The (100) surface of Ni3Cu7 (space group C2/m) (12.4 Å film) was studied in LDA, where its work function equals 4.5 eV.
The (11-20) surface of Ti2CuAl4 (space group R3m) (4.2 Å film) was studied in HSE (remark: doubtful: the cells may differ in a second way, such as a distortion that only some of them made, so their differences needn't come from the stated change), where its work function equals 4.1 eV.
A (101) slab of Ru2PtAl3 (about 11 Å thick ({310} on the underlying cubic axes)) was studied in BEEF-vdW, where its work function equals 4.1 eV.
The (010) face of Ta3Nb2VC6 (space group C2/m, No. 12) (14.0 Å film) was studied in r²SCAN, where its work function equals 3.8 eV.
The (001) face of Ti3Zn2N (space group P4_132, No. 213) (5.1 Å film) was studied in GGA-PBEsol, where its work function equals 3.8 eV.
The (11-20) face of La5NS4 (space group R-3m, No. 166) (6.0 Å film) was studied in r²SCAN, where its work function equals 2.2 eV.
A (111) slab of Cu3Sn (about 9 Å thick, with In for the outermost Sn) was studied in LDA (remark: doubtful), where its work function equals 4.7 eV.
The (001) surface of PtSbAs (space group P21/c) (9.4 Å film) was studied in LDA, where its work function equals 5.0 eV.
The (110) face of Au5Cu3 (space group P4/mmm, No. 123) (4.0 Å film) was studied in r²SCAN, where its work function equals 5.1 eV.
The (110) face of V8Ru (space group I4/mmm, No. 139) (18.8 Å film) was studied in GGA-PBEsol, where its work function equals 4.9 eV.
Within HSEsol, the (10-10) face of Y3NiGa3Si2 (space group P-62m, No. 189) (17.6 Å film) is found to have a work function of 3.1 eV.
The (001) face of Nb2Pt3 (space group Immm, No. 71) (7.1 Å film) was studied in HSE, where its work function equals 5.4 eV.